Simulation summary

Crystal  Space group  Case  Theory  Remark  Result
low-density a-InGaZnO4 (ρ = 5.24 g/cm³)  -  Zn atom (bonded to 4 O at 1.88 to 2.05 Å), defect-free, quenched sample 2  HSE06 on r2SCAN geometries  such values missed their lab check; a learned potential made the glass  electric quadrupole interaction constant C_Q(⁶⁷Zn) -28.1 MHz
monoclinic hafnium oxide  -  C-N pair (C_O–N_O), charge +2, spin 1/2, on the O site with 3 Hf at a mean 2.08 Å and the O site with 3 Hf at a mean 2.08 Å, about C1 symmetry, nucleus: N with 1 C at 1.24 Å and 3 Hf at 2.25 to 2.63 Å, part of the defect, 1.24 Å from the atom with the most spin  DD-PBE0 on HSE06 geometries  -  a_iso(¹⁴N) 0.27 MHz; b(¹⁴N) in A∥ = a + 2b 10.8 MHz; ¹⁴N nuclear quadrupole coupling constant 2.15 MHz; atomic spin population (Voronoi partitioning) 0.216 electrons
AlN (wurtzite)  -  (0001) film at +3% biaxial strain  DFT-r2SCAN  not checked against measurements  cell length a 3.200 angstrom; unit-cell dimension along the c axis 4.888 angstrom
cubic rhodium  Fm-3m, no. 225  unsupported 1.1-nm-thick nanosheet with (111) faces, made, 5 atomic layers, with 8 N atoms/nm² adsorbed in an ordered layer on the top face  DFT-r2SCAN  magnetic here, unlike the bulk, perhaps spuriously; functionals differ widely on its moments; the adsorbed layer is unstable against desorbing as molecules  density of states at the Fermi energy per conductor atom 1.43 states/(eV atom)
alpha-quartz SiO2  P3221  interstitial Si, charge +1, spin 1/2, about C1 symmetry, nucleus: Si with 2 O at 1.61 to 1.85 Å and 1 Si at 2.30 Å, part of the defect and with the most spin  r2SCAN on HSE06 geometries  the state is in doubt; the isotropic part lacks core polarization  ²⁹Si Fermi contact term -711 MHz; ²⁹Si anisotropic hyperfine parameter b (with A∥ = a + 2b) -74.2 MHz
the reaction MoO(acac)2(OH)* → MoO2(acac)2* + H* on Mo(110)  -  acac: acetylacetonate  rev-vdW-DF2  the program warned about an electronic state  TS O···H distance (bond cleavage) 1.26 angstrom; imaginary frequency of the transition state (magnitude, rigid slab) 1321 1/cm; net Bader charge of the adsorbate at the transition state -3.15 e; zero-point energy contribution to the forward activation barrier -0.13 eV
OH-covered Cu2O(100) (5.6 bridging OH per nm²), a model for native Cu oxide  -  reaction C5H7O2* + H2O → Hacac + OH* at a full inhibitor layer of acetylacetone (enol) (bound by Hacac + OH* → C5H7O2* + H2O; 2.8 per nm²), 1.43 nm² cell  optB88-vdW//r2SCAN+rVV10  r2SCAN+rVV10 missed its lab check on layers' densities and losses; a higher saddle may lie on the way; the saddle covers only part of the step; the top comes before the co-reactant splits  surface reaction barrier starting from the adsorbed state 0.96 eV; saddle-point energy relative to the isolated reactants 0.46 eV
cubic silicon  Fd-3m, no. 227  knocked-on silicon atom, bonded to 4 Si, 144-atom cell at 0 K, kicked along [0.84 -0.49 -1], 15° from pointing at a bonded neighbour, on a line that passes 0.6 Å from the Si atom 2.3 Å ahead, one trajectory after a recoil of 14.3 eV  r2SCAN molecular dynamics  from the last frame, without relaxing  number of Si lattice sites left unoccupied 1; total number of atoms left in interstitial, off-lattice or antisite positions 1; number of atoms relocated to another lattice site of their own species 0.00; final PKA displacement 0.5 angstrom
adsorbate-free W(110)  -  N atom (bonded to H, N and C, and to W of the surface) of intact adsorbed 1,2,4-triazole, coverage 0.88 per nm²  r2SCAN ΔSCF on r2SCAN+rVV10 geometries  its lab check passed, but had no case like this  N 1s core-level binding energy relative to EF (calibrated against one experimental peak) 400.52 eV
O vacancy near the interface of HfO2/SiO2 on the (001) surface of Si  -  2.6 Å into the amorphous SiO2 from interface 3, the second interface of SiO2 with HfO2, at a site bonded to 1 Hf + 1 Si  TASK  one site in one model; the same calculation in HSE06 missed its lab check  (+2/0) charge transition level above the Si VBM 0.09 eV
first intermediate in the aqueous cleavage of the Ge-S bond of Ge(OH)3-SGeH3 (a cluster model of sulfur-passivated germanium) by HF with H3O⁺  -  3 further explicit waters, etchant at 1 mol/L, its parts already together, associative path; at this point: adduct  B3LYP-D4/C-PCM  -  Ge(central)–S(leaving) bond length 2.224 angstrom; germanium–fluorine distance in the new bond 1.999 angstrom; angle subtended at the central atom by the added group and the leaving group 85 °
CH3N(CH)CH adsorbed on the Al/Rh termination of RhAl(110)  -  -  optB88-vdW//rev-vdW-DF2  the same calculation in rev-vdW-DF2 missed its lab check  E_f [CH4(g)/NH3(g)/H2(g) reference] 3.85 eV
borosilicate glass with an atomic ratio B:Si = 4:15 (modeled as Si30B8O72)  -  one H2 molecule  transition-state theory on rev-vdW-DF2 on r2SCAN+rVV10 geometries  not checked against measurements; the glass is a bond-switching model; uncertain by an order of magnitude or more; a real film may be far more permeable; in some cells one of the path's saddles is unconfirmed, so the barrier may be too low  median log10 gas permeability over 5 cells (mol·m⁻¹·s⁻¹·Pa⁻¹, dilute limit, 25 °C) -19.9; median log10 gas permeability over 5 cells (mol·m⁻¹·s⁻¹·Pa⁻¹, dilute limit, 200 °C) -17.3; median log10 gas permeability over 5 cells (mol·m⁻¹·s⁻¹·Pa⁻¹, dilute limit, 400 °C) -16.0; median log10 gas permeability over 5 cells (mol·m⁻¹·s⁻¹·Pa⁻¹, dilute limit, 900 °C) -14.5
clean ruthenium (0001) surface  -  H2 adsorbed on a full inhibitor layer of butanal (bound by butanal → C4H7O* + ½ H2; 3.8 per nm²), 1.57 nm² cell  r2SCAN+rVV10  includes a rearrangement of the surface; the adsorbed molecule has a nearly broken bond  difference in cell dipole moment, after minus before adsorption (positive if its positive end points outward) 0.00 e Å; work function change ΔΦ on adsorption 0.00 eV; ΔZPE for adsorption 0.12 eV; adsorption entropy ΔS_ads at 250 °C and 1 bar, harmonic approximation -122 J/(mol K)
cubic ordered InAs0.25P0.75  P-43m, no. 215  W in an interstitial position (W_i), an ordered alloy  DFT-HSE06  -  nearest-neighbour W–P distance, charge state +4 2.36 angstrom; nearest-neighbour W–P distance, charge state +3 2.40 angstrom; nearest-neighbour W–P distance, charge state +2 2.44 angstrom
the reaction SiH3Cl* → SiH2Cl* + H* on Si-terminated tetragonal MoSi2(112) precovered with 14.5 F per nm²  -  1.24 nm² cell  r2SCAN+rVV10//rev-vdW-DF2  not checked against measurements; the surface itself rearranges; the layer rearranges into a higher form than its reference, and a lower one may exist; the layer has a lower arrangement that the search missed; may include a further rebuilding of the surface  energy change of the surface reaction, each species adsorbed on its own -0.13 eV